DFT results

When Ba<sub>2</sub>CaO<sub>3</sub> (space group Immm) is calculated with r²SCAN+D4, the formation energy per atom is -2.91 eV atom⁻¹.

When Cs2MgBr4 (space group I4/mmm) is calculated with r²SCAN+D3(BJ)-ATM, the formation energy per atom is -2.10 eV atom⁻¹.